HSE06 gives CaNb2O6 (space group Pbcn, #60) an energy given off in reacting with ice of 0.00 eV per molecule.
r²SCAN+U gives CrNb(P2O7)2 (space group P1) (remark: the crystal is unstable) an energy given off in reacting with ice of 0.45 eV per molecule.
r2SCAN gives Ti8O13 (space group R-3, #148) (remark: the crystal is unstable) an energy given off in reacting with ice of 2.93 eV per molecule.
HSE06 gives Ba4SiP4 (space group P-43n, #218) an energy given off in reacting with ice of 1.46 eV per molecule.
r2SCAN gives Ga2Si2O7 (space group P21/c) (remark: the crystal is unstable) an energy given off in reacting with ice of 0.57 eV per molecule.
HSE06 gives layered perovskite Ca3Ti2O7 (remark: the crystal is unstable) an energy given off in reacting with ice of 0.54 eV per molecule.
r2SCAN gives Sr4CaO5 (space group R-3m) (remark: the crystal is unstable) an energy given off in reacting with ice of 0.82 eV per molecule.
r2SCAN gives Sr2La2O5 (space group Cmce, #64) (remark: the crystal is unstable) an energy given off in reacting with ice of 1.05 eV per molecule.
r²SCAN+U predicts that MgCrVO4 (space group Imma, #74) (remark: the crystal is unstable) has an energy given off in reacting with ice of 0.18 eV per molecule.
HSE06 gives SrCa3O4 (space group Pm-3m) (remark: the crystal is unstable) an energy given off in reacting with ice of 1.04 eV per molecule.
r2SCAN gives SrAl4O7 (space group C2/c) (remark: the crystal is unstable) an energy given off in reacting with ice of 0.49 eV per molecule.
r²SCAN+U predicts that CrV(P2O7)2 (space group P1) (remark: the crystal is unstable) has an energy given off in reacting with ice of 0.88 eV per molecule.
r²SCAN+U predicts that CaV3O8 (space group C2/m, #12) (remark: the crystal is unstable) has an energy given off in reacting with ice of 0.23 eV per molecule.
HSE06 predicts that rock-salt CaO (space group Fm-3m, #225) has an energy given off in reacting with ice of 0.49 eV per molecule.